Calculated properties

Q: What does r2SCAN+rVV10 give for the (100) surface of PbTe<sub>3</sub> (space group P4/nmm, No. 129) (13.4-Å-thick slab)?
A: The density of states within about 0.2 eV of the Fermi level is 0.142 states/eV per atom.

Q: What does r²SCAN give for a sheet of InSbS (space group Cm) (1 layer) (remark: doubtful)?
A: The ionization potential is 6.72 eV.

Task: estimate the DFT-LDA result for a (001) film of Sr2TcO4 (about 13 Å thick, with Pb for the outermost Sr).
Answer: density of states within about 0.2 eV of the Fermi level 0.358 states/eV per atom

Q: What does vdW-DF3-opt2 give for a neutral Ir vacancy in CrIr2Zn (space group P4/mmm) (32-atom cell)?
A: The density of states within about 0.4 eV of the Fermi level is 0.772 states/eV per atom.

Q: What does r²SCAN give for a neutral Ag-on-Sn antisite (site 1 of 3) in Sr2Ag3AlSn4 (space group P-4m2) (30-atom cell)?
A: The density of states within about 0.4 eV of the Fermi level is 0.284 states/eV per atom.

Task: estimate the mBEEF result for LiZrSe2 (space group P-3m1).
Answer: density of states within about 0.2 eV of the Fermi level 0.405 states/eV per atom and mean Fermi velocity 5.164 10⁵ m/s

Q: What does r²SCAN give for the (110) surface of RbHgBr3 (space group C2/m) (8.3 Å film)?
A: The electron affinity is 3.93 eV.

Q: What does HSE give for the (110) surface of VRu2Zn (space group Fm-3m) (8.4 Å film)?
A: The density of states within about 0.2 eV of the Fermi level is 0.432 states/eV per atom.

Q: What does PET-OMat-S (machine-learned potential) give for the (11-20) surface of PtAgCu<sub>2</sub> (space group R-3m, No. 166) (4.1-Å-thick slab)?
A: The surface energy is 1.48 J/m².

Q: What does SevenNet-0 (machine-learned potential) give for NaHf<sub>2</sub>ZrO<sub>6</sub> (space group Cm, No. 8) (remark: doubtful: the cell and its end members may not have kept one structure)?
A: The energy of mixing from NaZr3O6 and NaHf3O6 in the Cm structure is -9.563 meV/atom.

Q: What does MS-B86bl give for TlCu<sub>2</sub>TaS<sub>4</sub> (space group Pm, No. 6)?
A: The computed widest gap near the Fermi level is 1.917 eV and the computed gap between filled and empty levels is 1.917 eV.

Task: estimate the r²SCAN result for neutral antisite vanadium on the Ti sublattice (6-fold site) in Ti<sub>3</sub>VC<sub>2</sub> (space group P6<sub>3</sub>/mmc, No. 194) (48-atom supercell, referenced to the pure elements) (remark: doubtful: the cells may differ in a second way, such as a distortion that only some of them made, so their differences needn't come from the stated change).
Answer: formation energy 0.25 eV

Task: estimate the GGA-PBEsol result for a Pb<sub>In</sub> center in Cu<sub>5</sub>In (space group P-62m, No. 189) (site fraction 1/6).
Answer: substitution energy 1.00 eV

Q: What does HSE give for the (100) surface of RbNaO (space group P4/nmm, No. 129) (8.1-Å-thick slab)?
A: The mean distance to the nearest neighbour is 2.392 Å, the distance between the film's outermost nuclei is 8.644 Å and the shortest distance between two atoms is 2.257 Å.

Task: estimate the GGA-PBEsol result for Cd<sub>5</sub>HgS<sub>3</sub>TeSe<sub>2</sub> (space group Cm, No. 8).
Answer: formation energy -0.47 eV per atom

Task: estimate the GGA-PBEsol result for the (11-20) surface of KRhTe<sub>2</sub> (space group R3m, No. 160) (10.2-Å-thick slab).
Answer: mean distance to the nearest neighbour 2.793 Å, distance between the film's outermost nuclei 9.088 Å and shortest distance between two atoms 2.523 Å

Q: What does HISS give for a sheet of Sn<sub>2</sub>PtS<sub>4</sub>Se<sub>2</sub> (space group Cm, No. 8) (thickness of 2 layers)?
A: The computed band gap is 2.10 eV.

Q: What does optB88-vdW give for a neutral S-on-Sn antisite (site 2 of 2) in Ta2Sn2S7Se (space group P3m1) (48-atom cell, from the pure elements) (remark: doubtful: it includes the strain energy of another functional's geometry)?
A: The formation energy is 1.75 eV.

Task: estimate the revTPSS result for Ra<sub>2</sub>ScSbO<sub>6</sub> (space group Fm-3m, No. 225).
Answer: computed band gap 3.43 eV

Q: What does DFT-LDA give for Cu<sub>2</sub>Al<sub>2</sub>STe<sub>3</sub> (space group C2, No. 5)?
A: The hole mass (harmonic mean over directions) is 0.281 m_e.

Task: estimate the r²SCAN result for the (101) surface of BaScAu (space group P4/nmm, No. 129) (12.1-Å-thick slab).
Answer: surface energy 0.80 J/m²

Q: What does HSE give for the (100) surface of Y<sub>2</sub>Al<sub>3</sub>Si<sub>2</sub> (space group C2/m, No. 12) (9.9-Å-thick slab)?
A: The density of states within about 0.2 eV of the Fermi level is 0.465 states/eV per atom.

Task: estimate the r2SCAN+SOC result for the (101) surface of RhPd<sub>5</sub> (space group P4/mmm, No. 123) (10.6-Å-thick slab) (remark: doubtful: it includes the strain energy of another functional's geometry).
Answer: surface energy 1.90 J/m²

Q: What does HSE give for TaNb<sub>2</sub>Si<sub>4</sub>Ge<sub>2</sub> (space group P1, No. 1)?
A: The formation energy is -0.50 eV per atom.

Q: What does GGA-PBEsol give for a Ru<sub>Rh</sub><sup>0</sup> center (site 1 of 2) in RuRh<sub>3</sub> (space group I4/mmm, No. 139) (32-atom host supercell, Rh-rich regime)?
A: The formation energy is -0.02 eV.

Task: estimate the r²SCAN result for a Pb<sub>Al</sub> center in NiCuZnAl (space group P4mm, No. 99) (site fraction 1/8).
Answer: substitution energy 2.85 eV

Q: What does HISS give for the (100) surface of AuCu<sub>2</sub>In<sub>4</sub> (space group C2/m, No. 12) (7.1-Å-thick slab) (remark: doubtful: the k-mesh, or the interpolation on it, may be too coarse)?
A: The work function is 4.11 eV.

Task: estimate the SG4 result for L12 Pt3Ag (space group Pm-3m).
Answer: density of states within about 0.4 eV of the Fermi level 0.869 states/eV per atom

Task: estimate the GGA-PBEsol result for a neutral Pt vacancy (next to 8 Pt and 4 Zr) in ZrVPt6 (space group P4/mmm) (32-atom cell).
Answer: density of states within about 0.4 eV of the Fermi level 0.739 states/eV per atom, spin polarisation near the Fermi level 60.48 % and largest spin moment on one atom 1.339 μB

Task: estimate the EAM (force field) result for TaNi5 (space group Cmmm).
Answer: shear modulus (Hill average) 89.14 GPa, Young's modulus (Hill average) 233.4 GPa, Poisson's ratio (Hill average) 0.309, longitudinal speed of sound in a polycrystal 5.330 km/s, transverse speed of sound in a polycrystal 2.802 km/s and elastic Debye temperature 412.5 K

Q: What does HISS give for the (001) surface of vanadium(III) oxyfluoride (space group Pnma, No. 62) (10.3-Å-thick slab)?
A: The electron affinity is 3.98 eV.

Q: What does GGA-PBEsol give for a neutral Si vacancy (site 7 of 9) in Sn6GeSi9 (space group Cm) (48-atom cell) (remark: doubtful: a label or description may not fit the structure that was computed)?
A: The mean outward shift of the defect site's first shell of neighbours is -0.465 Å.